{"compound": "As dangling bond (backed by two Ga and one As) with O in place of the As near the interface of Al2O3 on As-terminated GaAs(001)", "system": "1.2 Å into the GaAs from interface 2, the lower As-terminated (001) face of GaAs against Al2O3", "method": "r²SCAN", "remark": "one site in one model; the same calculation in HSE06 missed its lab check", "transition level above valence band of GaAs (-1/-2) [eV]": 0.53}